Calculated properties

| Crystal | Space group | System | lab value | Method | Remark | Average electron effective mass [m_0] |
|---|---|---|---|---|---|---|
| Cd2MgSSe2 | I-4m2 | - | - | DFT (LDA) | - | 0.11 |
| Al2NP | P-6m2 | - | - | PBE+D3(BJ) | - | 0.13 |
| MoCrS2Se2 | P3m1 | -1.2% biaxial strain in the (0001) plane | - | rev-vdW-DF2 | doubtful: the gap is so narrow that the bands may be inverted | 1.42 |
| LaTaO4 | P-4m2 | - | - | DFT (r2SCAN) | - | 0.85 |
| 3C-GaP | - | +2% uniaxial strain along [110], other dimensions held | unstrained GaP (F-43m): electron mass 0.34 m_e (minimum on [100] axis, liquid-helium temperature) | DFT (PBEsol) | doubtful | 0.33 |
| S | P3_221 | - | - | PBEsol+D3 | - | 1.08 |
| WSeS | P-6m2 | -1.5% uniaxial strain along [11-20] | - | GFN1-xTB (tight binding) | doubtful | 0.79 |
| HfSn2GeO8 | Cmm2 | -1.5% uniaxial strain along [100] | - | DFT (r2SCAN) | - | 0.31 |
| BaSrHf2O6 | P4/mmm | +1.6% biaxial strain in the (110) plane, other dimensions held | - | DFT (PBEsol) | - | 0.46 |
| Tl4V2O7 | P-3m1 | +2% uniaxial strain along [1-100] | - | DFT (r2SCAN) | doubtful | 1.40 |
| ordered InSe0.5S0.5 | P3m1 | - | - | r²SCAN+D3(BJ) | - | 0.16 |
| Li2VNbO6 | R3 | - | - | PBE+U | doubtful | 1.80 |
| GaInO3 | R32 | +0.75% uniaxial strain along [0001] | - | DFT (r2SCAN) | - | 0.21 |
| Zr2SSe3 | - | sheet | - | DFT (PBEsol) | doubtful | 0.36 |
| YGaAl4N6 | Cm | +1% biaxial strain in the (001) plane, other dimensions held | - | DFT (PBE) | - | 0.27 |
| pyrochlore In2Ge2O7 | - | +0.5% biaxial strain in the (110) plane | - | DFT (r2SCAN) | - | 0.22 |